Computed values

1. amorphous SiO2 with 4.1 OH sites per square nanometer on which Ru(PhEt)(Et-chd) has chemisorbed by Ru-O bond formation and H transfer from surface O-H to the Et-chd ligand, reaction Ru(PhEt)(Et-chd·H)* + H2 → RuH(PhEt)(Et-chd·H)* + H* (with that H on an atom that held the fragment), 1.45 nm² cell: rev-vdW-DF2//r2SCAN+rVV10 (remark: not checked against measurements; a lower path may exist; one patch of a glass that a learned potential made; other bonds change too; the precursor's own reaction is doubtful; the saddle may be that of another motion; the slab has a lower form) surface reaction barrier starting from the adsorbed state 0.83 eV, ΔE‡ relative to the separated reactants 0.75 eV
2. (100) face of silicon in the 2×1 reconstruction, with each dimer passivated by one NH2 and one H and NH2 confined to one side of the row, etch step (*Si)2(*SiH)Si(NH2) + HF(g) → (*Si)2SiF(NH2) + *SiH2 (HF breaking the Si-Si dimer bond), 1.18 nm² cell: HSE06-D3(BJ)//r2SCAN+rVV10 (remark: r2SCAN+rVV10 missed its lab check on barriers; a higher saddle may lie on the way) E_act (adsorbed reactants → TS) 1.92 eV, saddle-point energy relative to the separated-reactant asymptote 1.18 eV, energy barrier for the reverse reaction 2.56 eV